DD-PBE0 on HSE06 geometries gives the Cd-Mg pair (Cd(Ga)–Mg(Ga)) in gallium nitride (GaN) (charge -1, spin 1/2, about Cs symmetry, nucleus: Ga with 4 N at 1.93 to 1.96 Å, 5.12 Å from the atom with the most spin, mean of 2 alike) a nuclear quadrupole coupling constant (NQCC) of gallium-69 of 4.57 MHz and a spin-up minus spin-down electron count in the atom's Voronoi cell of 0.002 electrons.